Simulation summary

The reaction GaCl(g) → GaCl* (adsorption of a growth species) on clean GaAs(001) β2(2×4) (2.55 nm² simulation cell) was studied in HSE06-D3(BJ)//r2SCAN+rVV10 (remark: not checked against measurements), where its reaction energy for adsorption (negative if exothermic) equals -1.65 eV.
An In atom (with a share of the trapped electrons; neighbours O at 2.18, 2.22, 2.25, 2.25 and 2.34 Å; nearest metal In at 3.04 Å; 5.46 Å from the defect) at interstitial H (charge -1; as a hydroxyl; nearest metals Zn at 2.6 Å, Zn at 2.7 Å, In at 2.7 Å, In at 2.9 Å and Zn at 3.4 Å) in non-crystalline InGaZnO4 was studied in HSE06 ΔSCF on r2SCAN geometries (remark: not checked against measurements; a learned potential made the glass; it may ionize in a larger cell; metals trap two of the electrons, and in HSE06 such forms are almost never as stable as charge +1; without the cell's charged background, about 0.2 eV higher per unit of positive charge), where its In 3d XPS binding energy shift vs. the mean over In atoms in the defect-free film equals -0.55 eV.
P replacing Si (P_Si) in ZrSi2 (Cmcm, #63) (Si 4c site with nearest-neighbor Si at 2.60 Å) was studied in PBEsol + defect scattering theory (remark: not checked against measurements), where its direction-averaged residual resistivity per atomic percent in the dilute limit equals 5.39 μΩ cm per at.%.
Within HSE, F replacing N (F_N) in wurtzite GaN (P63mc, #186) (most stable geometry for each charge state) (remark: not checked against measurements) is found to have a V_rel (q = +2, E_F = VBM) of 6.9 Å^3, a relaxation volume at charge +2, Fermi level at the bottom of the conduction band of 19.1 Å^3, a slope of defect formation energy vs. (001) biaxial tensile strain, charge state +2, Fermi level at VBM of -185 meV/% and a dE^f/dε under [100] uniaxial tension, charge state +2, E_F = E_V of -63 meV/%.
Within transition-state theory on rev-vdW-DF2//r2SCAN+rVV10, the reaction Hf(NMe2)4 → Hf(NMe2)3* + NMe2* (Hf(NMe2)4 = tetrakis(dimethylamido)hafnium) on bare Ru(0001) (1.01 nm² cell, gas at 10 Pa) (remark: this method missed its lab check on sticking probabilities; crowded by its periodic images; the product can fall back, so it assumes a further step that takes 1 s; with estimated vibrations) is found to have a log10 of the site-normalized net reaction rate in s⁻¹ at 150 °C, with competing channels neglected of 1.1, a log10 of the site-normalized net reaction rate in s⁻¹ at 250 °C, with competing channels neglected of 0.8, a log10 of the site-normalized net reaction rate in s⁻¹ at 350 °C, with competing channels neglected of 0.7 and a log10 of the site-normalized net reaction rate in s⁻¹ at 450 °C, with competing channels neglected of 0.6.
The reaction OctPO3H2 → C8H18O3P* + H* (by O-H scission, opening one of the surface's Si-O bonds; OctPO3H2 = octylphosphonic acid) on OH-terminated amorphous SiO2 (4.1 OH nm⁻²) (2.90 nm² periodic slab model) was studied in r2SCAN+rVV10 (remark: not checked against measurements; one patch of a glass that a learned potential made; the slab has a lower form), where its reaction energy from the separated reactants to the adsorbed products equals -1.97 eV.
Within r2SCAN+rVV10, the MnP-type NiSi(010) / one sheet of graphene / MnP-type NiSi(010) junction (bottom-up order, 3:16:3 commensurate surface cells, strain magnitude ≤ 1.9%, twist of 10° then 10° between successive close-packed rows, sheet zigzag rows taken as its close-packed rows) (remark: an idealized interface; a lower structure may exist) is found to have an interlayer spacing (between the lower NiSi and the graphene) of 2.32 Å, a shortest Si-C distance (between the lower NiSi and the graphene) of 2.02 Å and a shortest Ni-C distance (between the lower NiSi and the graphene) of 2.32 Å.
A C atom (in C11H24HfN3; bonded to H, 2 C and Hf; one of 5 alike) of reacted HfCp(NMe2)3 (split into C9H17HfN2 (on O) and C2H7N (with H from the slab, with no bond to the surface)) on amorphous HfO2 with a surface OH density of 6.7 nm⁻² (0.84 nm⁻² coverage) was studied in HSE06 ΔSCF on r2SCAN+rVV10 geometries (remark: its lab check passed, but had no case like this; one small patch, and a learned potential made the glass; other products may be lower), where its C 1s BE (vs. E_vac of the adsorbate-free surface, one-point calibration to experiment) equals 288.37 eV.